{"compound": "cubic perovskite rubidium calcium hydride", "method": "DFT-PBE", "density [g/cm³]": 2.28, "energy above competing phases [meV/atom]": 18, "cohesive energy [eV/atom]": 2.28}
{"compound": "rhombohedral MgPrSb₂Te₆", "space_group": "No. 146", "method": "r2SCAN+rVV10", "remark": "4f moments left out", "net magnetic moment [μB per atom]": 0.00}